Calculated properties

Nb$_6$W (space group C2/m, no. 12) by GFN1-xTB (tight binding) -> bulk modulus B 108 GPa
CsO3I (space group R3m) by DFT-PBEsol -> bulk modulus B 24 GPa
NbAuIn$_2$ (space group P4/mmm, no. 123) by MACE-MPA-0 (machine-learned potential) -> bulk modulus B 113 GPa
ZrMoSe$_3$Te (space group P3m1, no. 156) by rVV10 -> bulk modulus B 37 GPa
Pb3SSe2 (space group C2/c) by PET-OMAD-S (machine-learned potential) -> bulk modulus B 49 GPa
BaAg$_3$Ge (space group I4mm, no. 107) by hybrid DFT (HSE06) -> bulk modulus B 52 GPa
Y$_3$MgPt$_4$Sb$_4$ (space group P$\bar{4}$3m, no. 215) by DFT (r2SCAN) -> bulk modulus B 105 GPa
Ta$_2$P$_3$ (space group P$\bar{6}$m2, no. 187) by DFT-PBEsol -> bulk modulus B 162 GPa
Li$_2$HgSiTe$_4$ (space group I$\bar{4}$2m, no. 121) by PET-OMat-S (machine-learned potential) -> bulk modulus B 25 GPa
Cs$_5$HBr$_4$ (space group I4/m, no. 87) by DFT-PBEsol -> bulk modulus B 11 GPa
SrLa$_2$Te$_2$F$_4$ (space group I4/mmm, no. 139) by SevenNet-0+D3(BJ) (machine-learned potential) -> bulk modulus B 61 GPa
Sr$_2$CaBN$_3$ (space group P4/mmm, no. 123) by DFT-PBEsol -> bulk modulus B 76 GPa
Cd$_3$Zn$_2$SeTe$_4$ (space group I$\bar{4}$m2, no. 119) by DFT (LDA) -> bulk modulus B 57 GPa
Ba$_4$Zn$_3$HgAs$_4$ (space group P1, no. 1) by DFT-PBEsol -> bulk modulus B 43 GPa
Pd6Ag3AuSn2 (space group Cm) by MACE-MPA-0 (machine-learned potential) -> bulk modulus B 118 GPa
Ti2NbIr9 (space group P-3m1) by DFT (r2SCAN) -> bulk modulus B 328 GPa
InGaAlP3 (space group Pmm2) by DFT-PBEsol -> bulk modulus B 79 GPa
TiRh2Al (space group I4/mmm) by DFT-PBEsol -> bulk modulus B 216 GPa
NaCuHgHfSSe$_3$ (space group P1, no. 1) by DFT-PBEsol -> bulk modulus B 43 GPa
AuPt2 (space group P-3m1) by DFT (r2SCAN) -> bulk modulus B 229 GPa
WTaGeSi3 (space group Amm2) by DFT-PBEsol -> bulk modulus B 202 GPa
Hf$_2$MoCu (space group Fm$\bar{3}$m, no. 225) by DFT-PBEsol -> bulk modulus B 162 GPa
Zn$_3$Be$_3$Se$_5$Te (space group P3m1, no. 156) by DFT-PBEsol -> bulk modulus B 68 GPa
pyrite-type IrO$_2$ by PET-OMAD-S (machine-learned potential) -> bulk modulus B 314 GPa
Mg6Zr2NbPb3 (space group C2/m) by MACE-MPA-0 (machine-learned potential) -> bulk modulus B 65 GPa
Pb$_3$GeSi$_6$ (space group R3m, no. 160) by PET-OMat-S (machine-learned potential) -> bulk modulus B 50 GPa
Sr4IrAu (space group P4/mmm) by DFT-PBEsol -> bulk modulus B 36 GPa
Al$_4$Se$_3$SCl$_4$ (space group P3m1, no. 156) by rVV10 -> bulk modulus B 27 GPa
Sc$_2$Mn$_2$CoNi$_3$ (space group Fmmm, no. 69) by SevenNet-l3i5 (machine-learned potential) (remark: doubtful: it relaxed to a cell whose proportions differ from the given one's by over 8%) -> bulk modulus B 133 GPa
B$_3$N$_2$P (space group I$\bar{4}$m2, no. 119) by DFT-PBEsol -> bulk modulus B 275 GPa
Ag₂HgSnSSe₃ (space group Cm) by DFT (r2SCAN) -> bulk modulus B 48 GPa
AuAlSe$_2$ (space group P2/c, no. 13) by DFT-PBEsol -> bulk modulus B 64 GPa